DFT results

1. Al2O3 (amorphous, bare surface), reaction Ru(PhEt)(Et-chd) → Ru(PhEt)* + Et-chd (Ru(PhEt)(Et-chd) = (1-ethyl-1,4-cyclohexadiene)(ethylbenzene)ruthenium), 1.11 nm² cell, gas at 10 Pa: transition-state theory on ωB97M-V//r2SCAN+rVV10 (remark: r2SCAN+rVV10 missed its lab check on sticking probabilities; a higher saddle may lie on the way; a lower path may exist; crowded by its periodic images; one patch of a glass that a learned potential made; the saddle may be that of another motion) log kb (base 10, backward reaction, s⁻¹) at 250 °C 4.8, decadic logarithm of the reaction probability per incident molecule at 250 °C -2.5
2. clean (100) surface of TiN, reaction MoCl5 → MoCl4* + Cl* at a full inhibitor layer of 1,3-diisopropylimidazol-2-ylidene (bound by IiPr → C9H15N2* + ½ H2; 1.7 per nm²), 1.78 nm² cell, gas at 10 Pa: transition-state theory on r2SCAN+rVV10 (remark: not checked against measurements; its electronic state is in doubt; no saddle was found; the product can fall back, so it assumes a further step that takes 1 s; the products lie above the transition state; with estimated vibrations) log₁₀ of the net reaction rate per surface site (s⁻¹) at 250 °C, side reactions ignored -8.0, log₁₀ of the net reaction rate per surface site (s⁻¹) at 400 °C, side reactions ignored -6.2, log₁₀ of the net reaction rate per surface site (s⁻¹) at 550 °C, side reactions ignored -5.1
3. hydroxylated (0001) surface of wurtzite ZnO with 5.6 bridging OH groups per nm², reaction [C6H5N]H* + MoCl5 → [C6H5N]MoCl4* + HCl at a full inhibitor layer of aniline (bound by aniline + OH* → C6H6N* + H2O; 4.9 per nm²), 1.44 nm² cell: r2SCAN+rVV10 (remark: not checked against measurements; from a constrained structure, not a true saddle; the polar slab has an unscreened field) transition-state energy relative to the separated reactants 3.18 eV
4. clean c-TaN(100), distorted, reaction Ru(C6H6)(chd) → C12H13Ru* + H* (by C-H scission, on the surface's metal atoms; Ru(C6H6)(chd) = (benzene)(1,3-cyclohexadiene)ruthenium), 1.54 nm² cell, gas at 10 Pa: transition-state theory on r2SCAN+rVV10 (remark: this method missed its lab check on sticking probabilities; a higher saddle may lie on the way; a lower path may exist; a structure isn't fully relaxed; crowded by its periodic images; the adsorbed molecule has a nearly broken bond; the ideal slab's distortion is peculiar to this cell) Arrhenius activation energy referenced to the adsorbed state at 250 °C 1.79 eV, log10(A / s⁻¹) for the reaction from the adsorbed state at 250 °C 15.1, log10 of the rate constant from the adsorbed state in s⁻¹ at 250 °C -2.1
5. bare W(110), bis(tert-butylimido)bis(dimethylamido)molybdenum adsorbed on a full inhibitor layer of aniline (bound by aniline → C6H6N* + ½ H2; 2.7 per nm²), less one molecule per cell,, 1.48 nm² cell: transition-state theory on optB88-vdW//r2SCAN+rVV10 (remark: not checked against measurements; with estimated vibrations) Arrhenius activation energy Ea,des for desorption of the intact molecule, T = 250 °C 1.24 eV, log10(k_des/s⁻¹) for molecular desorption at 150 °C 4.9, log10(k_des/s⁻¹) for molecular desorption at 250 °C 7.7, log10(k_des/s⁻¹) for molecular desorption at 350 °C 9.6
6. Ru (0001), bare, reaction [C4H9Si]H* + Ru(EtCp)2 → [C4H9Si]Ru(EtCp)* + EtCpH (Ru(EtCp)2 = bis(ethylcyclopentadienyl)ruthenium) at a full inhibitor layer of butylsilane (bound by SiH3(nBu) → SiC4H10* + H2; 6.3 per nm²), less one molecule per cell,, 1.57 nm² cell, gas at 10 Pa: transition-state theory on r2SCAN+rVV10 (remark: not checked against measurements; from a constrained structure, not a true saddle; the reference layer relaxed to a lower form; with estimated vibrations) log10(A / s⁻¹) for the reaction from the adsorbed state at 250 °C 12.8, log10 of the rate constant from the adsorbed state in s⁻¹ at 250 °C -68.2
7. OH-terminated wz-CoO(0001), 5.7 bridge-bonded OH per nm², a model for cobalt's native oxide, reaction [C6H6N]* + MoO2Cl2 → Cl* + [C6H6N]MoO2Cl at a full inhibitor layer of aniline (bound by aniline + OH* → C6H6N* + H2O; 3.6 per nm²), less one molecule per cell,, 1.40 nm² cell: optB88-vdW//r2SCAN+rVV10 (remark: not checked against measurements; this method nearly closes the oxide's gap) ΔEr for forming the adsorbed products from the non-interacting reactants -1.90 eV
8. SiOCH model surface of methylated a-SiO2 (2.8 Si-CH3/nm², 1.4 OH/nm²), reaction O-[C3H9Si]* + Ni(dmap)2 → O-Ni(dmap)* + [C3H9Si]dmap (Ni(dmap)2 = bis(1-dimethylamino-2-propoxo)nickel) at a full inhibitor layer of (dimethylamino)trimethylsilane (bound by SiMe3(NMe2) + H* → SiC3H9* + C2H7N; 0.7 per nm²), 1.45 nm² cell: r2SCAN+rVV10 (remark: not checked against measurements; one patch of a glass that a learned potential made; the slab may have a lower form) ΔEr for forming the adsorbed products from the non-interacting reactants 0.09 eV
9. hydroxyl-covered (-111) face of monoclinic-phase HfO2 with 2.3 singly coordinated and 2.3 bridging OH species per nm², 1.31 nm² cell: r2SCAN+rVV10 (remark: the reference surface relaxed to a lower form) highest occupied Kohn-Sham eigenvalue of the slab, measured from the vacuum level -6.82 eV, conduction-band edge of the slab with respect to the vacuum level -1.98 eV
10. pristine W-terminated WC(0001) surface, reaction MoO2Cl2 → MoOCl2* + O* at a full inhibitor layer of aniline (bound by aniline → C6H6N* + ½ H2; 3.4 per nm²), 0.88 nm² cell, gas at 10 Pa: transition-state theory on r2SCAN+rVV10 (remark: not checked against measurements; from a constrained structure, not a true saddle; the layer has a lower form; the product can fall back, so it assumes a further step that takes 1 s; the top may be a constrained point on the way into the layer; with estimated vibrations) log₁₀ of the net reaction rate per surface site (s⁻¹) at 250 °C, side reactions ignored 4.2
11. H-passivated Si(100)-2×1 with each dimer atom bonded to one H, MoO2Cl2 adsorbed, 1.18 nm² cell, gas at 10 Pa: transition-state theory on HSE06-D3(BJ)//r2SCAN+rVV10 (remark: not checked against measurements; a lower, reacted state exists) log10(equilibrium coverage) of the molecularly adsorbed species at 250 °C, as a fraction of sites and with reactions neglected -7.2
12. NH2/NH-terminated amorphous Si3N4 (4.3 NH2/nm², 4.3 NH/nm²), reaction [C2H4S2]H* + Ru(EtCp)2 → [C2H4S2]Ru(EtCp)* + EtCpH (Ru(EtCp)2 = bis(ethylcyclopentadienyl)ruthenium) at a full inhibitor layer of 1,2-ethanedithiol (bound by ethanedithiol + NH2* → C2H5S2* + NH3; 3.4 per nm²), 1.16 nm² cell, gas at 10 Pa: transition-state theory on HSE06-D3(BJ)//r2SCAN+rVV10 (remark: not checked against measurements; its edge-sharing tetrahedra may be unusually reactive; one patch of a glass that a learned potential made; the reference layer relaxed to a lower form; the slab has a lower form; with estimated vibrations) log kb (base 10, backward reaction, s⁻¹) at 250 °C 4.6, decadic logarithm of the reaction probability per incident molecule at 250 °C -14.9